Ga5AlP2Sb4 in P3m1
functional: PET-OMAD-S (machine-learned potential)
remark: without LO-TO splitting
maximum zone-center phonon frequency (no LO-TO splitting): 346 1/cm

rutile-type O2W, (100) biaxial strain, ε = -0.5%
functional: HSE06 hybrid DFT
near-Fermi-level density of states (DOS, window half-width ≈ 0.2 eV): 0.211 states/eV per atom

Rb2HgSe in Fm-3m
functional: r2SCAN meta-GGA
remark: without LO-TO splitting
maximum zone-center phonon frequency (no LO-TO splitting): 87 1/cm

AgAsPd2 in Fm-3m, using the Pd2AgSb cell parameters
functional: HSE06 hybrid DFT
near-Fermi-level density of states (DOS, window half-width ≈ 0.2 eV): 0.337 states/eV per atom
average electron speed at the Fermi level: 8.163 10⁵ m/s

BiAsSe in C2/m, at 1.5 GPa
functional: r2SCAN+D3(BJ)
volume: 26.5 Å3/atom

BaO2V in R-3m
functional: HSE06 hybrid DFT
remark: not the ground state
volume: 14.3 Å3/atom

CsCaCuSe2 in Cmme
functional: r2SCAN meta-GGA
remark: doubtful
me*: 0.68 m0

BaHg3La2 in P4/mmm
functional: PET-OMAD-S (machine-learned potential)
VRH shear modulus G: 12.30 GPa
VRH-averaged elastic modulus E: 33.74 GPa
stiffness matrix element C11: 50.84 GPa
stiffness matrix element C12: 40.32 GPa
stiffness matrix element C13: 40.10 GPa
stiffness matrix element C33: 52.51 GPa

AlBa2Zn in R3m
functional: HISS
near-Fermi-level density of states (DOS, window half-width ≈ 0.2 eV): 0.955 states/eV per atom
average electron speed at the Fermi level: 2.315 10⁵ m/s

ordered Cd0.5Hg0.5Se0.5Te0.5 in Pm
functional: N12
frequency of the lowest Γ-point optical mode (negative values denote imaginary frequencies): 22.97 1/cm

ordered PbSe0.5S0.25Te0.25 in Cm, under uniaxial strain of +2% in the [001] direction
functional: r2SCAN meta-GGA
frequency of the lowest Γ-point optical mode (negative values denote imaginary frequencies): 24.99 1/cm

F3Li3O3W in R3
functional: HSE06 hybrid DFT
remark: doubtful
me*: 4.85 m0